Simulation summary

We ran HSE06 ΔSCF on r2SCAN+rVV10 geometries on a surface Ga atom (bonded to 4 O, and to S of the adsorbate; 1.9 Å below the adsorbate-free surface's top heavy atom) beside the adsorbed product of the step OH* + EtSH → SEt* + H2O on hydroxylated (010) face of beta-Ga$_{2}$O$_{3}$ bearing 5.8 terminal and 5.8 bridging OH groups per square nanometer (θ = 0.73 nm⁻²) (remark: its lab check passed, but had no case like this; the product may have lower forms) and found that its ΔBE(Ga 2p3/2) vs. the substrate peak is -0.01 eV.
When a surface Ga atom (bonded to 3 O, and to C of the adsorbate; 2.2 Å below the adsorbate-free surface's top heavy atom) beside intact adsorbed CO on amorphous InGaZnO$_{4}$ surface at a coverage of 6.9 OH per nm² (θ = 0.86 nm⁻²) is calculated with r2SCAN ΔSCF on r2SCAN+rVV10 geometries (remark: its lab check passed, but had no case like this; one small patch, and a learned potential made the glass; the surface is metastable, as it has a lower form; at best metastable, as a reacted form is lower; a bond of the surface opens), the ΔBE(Ga 2p3/2) vs. the substrate peak is 0.31 eV, the initial-state term of ΔE$_{B}$(Ga 2p3/2) relative to the substrate line is 0.42 eV and the final-state contribution to the Ga 2p3/2 core-level shift relative to the substrate peak is -0.11 eV.
We ran RPBE ΔSCF on r2SCAN+rVV10 geometries on a Ga atom (bonded to 2 C and Cl) of gaseous chlorodimethylgallium (GaMe2Cl) (free molecule) (remark: its lab check passed, but lacked some of these elements) and found that its Ga 2p3/2 binding energy shift relative to Ga bonded to 3 C in gas-phase trimethylgallium is 1.01 eV.
We ran RPBE ΔSCF on r2SCAN+rVV10 geometries on a Ga atom (in C2H5Ga; bonded to C, and to 2 Ru and 2 Al of the surface) of reacted GaEt3 (split into C2H5Ga (on Al and Ru) and 2 × C2H5 (on Ru)) on clean RuAl(110) (θ = 1.00 nm⁻²) (remark: not checked against measurements; other products may be lower) and found that its core-level Ga 2p3/2 binding-energy shift (relative to Ga bonded to 3 C in gaseous GaEt3, after adding the adsorbate-free surface's work function) is -2.03 eV.
We ran r2SCAN ΔSCF on r2SCAN+rVV10 geometries on a Ga atom (in C4H10Ga; bonded to 2 C, and to 2 N of the surface) of the adsorbed product of the step N-H* + GaEt3 → N-GaEt2* + C2H6 on NH$_{2}$- and NH-covered beta-phase Si$_{3}$N$_{4}$(0001) (6.0 and 6.0 per nm², respectively) (θ = 0.67 nm⁻²) (remark: not checked against measurements; the product may have lower forms) and found that its core-level Ga 2p3/2 binding-energy shift (relative to Ga bonded to 3 C in gaseous GaEt3) is -2.44 eV, its initial-state part of the Ga 2p3/2 shift (relative to Ga bonded to 3 C in gaseous GaEt3) is -1.29 eV and its final-state (screening) part of the Ga 2p3/2 shift (relative to Ga bonded to 3 C in gaseous GaEt3) is -1.15 eV.
We ran HSE06 ΔSCF on r2SCAN+rVV10 geometries on a Ga atom (in C4H10Ga; bonded to 2 C, and to 2 O of the surface) of the adsorbed product of the step O-H* + GaEt3 → O-GaEt2* + C2H6 on SiO$_{2}$(101) (α-cristobalite, single SiOH: 4.9 nm⁻²) (θ = 0.61 nm⁻²) (remark: not checked against measurements; the product may have lower forms) and found that its core-level Ga 2p3/2 binding-energy shift (relative to Ga bonded to 3 C in gaseous GaEt3) is 0.01 eV.
When a Ga atom (bonded to 3 C, and to O of the surface) of intact adsorbed GaMe3 on (0001)-oriented α-Al$_{2}$O$_{3}$ with its surface hydroxylated to 15.3 bridging OH per nm² (θ = 0.73 nm⁻²) is calculated with HSE06 ΔSCF on r2SCAN+rVV10 geometries (remark: not checked against measurements), the Ga 2p3/2 binding energy shift relative to Ga bonded to 3 C in gas-phase trimethylgallium is -2.23 eV.
We ran PBEsol ΔSCF on r2SCAN+rVV10 geometries on a surface Ga atom (bonded to 3 As; 0.7 Å below the surface's top heavy atom; one of 6 alike) of clean GaAs(110) and found that its ΔBE(Ga 2p3/2) vs. the substrate peak is 0.27 eV.
When a Ga atom (in C4H10Ga; bonded to 2 C, and to 2 O of the surface) of the adsorbed product of the step O-H* + GaEt3 → O-GaEt2* + C2H6 on hydroxylated wurtzite ZnO(0001) (5.6 bridging OH/nm²) (θ = 0.92 nm⁻²) is calculated with PBEsol ΔSCF on r2SCAN+rVV10 geometries (remark: not checked against measurements; the slab has an unscreened polarization field; the product may have lower forms), the core-level Ga 2p3/2 binding-energy shift (relative to Ga bonded to 3 C in gaseous GaEt3) is -3.16 eV.
We ran HSE06 ΔSCF on r2SCAN+rVV10 geometries on a surface Ga atom (bonded to 3 N, and to F of the adsorbate; level with the adsorbate-free surface's top heavy atom) beside reacted HF (split into F (on Ga) and H (on N)) on clean GaN(10-10) (θ = 1.01 nm⁻²) (remark: its lab check passed, but had no case like this; other products may be lower) and found that its ΔBE(Ga 2p3/2) vs. the substrate peak is 0.45 eV.
We ran r2SCAN ΔSCF on r2SCAN+rVV10 geometries on a Ga atom (bonded to 3 F) of gaseous gallium trifluoride (GaF3) (free molecule) (remark: its lab check passed, but lacked some of these elements) and found that its Ga 2p3/2 binding energy shift relative to Ga bonded to 3 C in gas-phase trimethylgallium is 3.95 eV, its initial-state part of the Ga 2p3/2 shift (relative to Ga bonded to 3 C in gaseous GaMe3) is 2.13 eV and its final-state (screening) part of the Ga 2p3/2 shift (relative to Ga bonded to 3 C in gaseous GaMe3) is 1.82 eV.
We ran r2SCAN ΔSCF on r2SCAN+rVV10 geometries on a Ga atom (in C4H10Ga; bonded to 2 C, and to 2 Ni and Al of the surface) of reacted GaEt3 (split into C4H10Ga (on Al and Ni) and C2H5 (on Al and Ni)) on clean NiAl(110) (θ = 1.08 nm⁻²) (remark: not checked against measurements; other products may be lower) and found that its core-level Ga 2p3/2 binding-energy shift (relative to Ga bonded to 3 C in gaseous GaEt3, after adding the adsorbate-free surface's work function) is -1.90 eV, its initial-state part of the Ga 2p3/2 shift (relative to Ga bonded to 3 C in gaseous GaEt3, after adding the adsorbate-free surface's work function) is 1.02 eV and its final-state (screening) part of the Ga 2p3/2 shift (relative to Ga bonded to 3 C in gaseous GaEt3, after adding the adsorbate-free surface's work function) is -2.92 eV.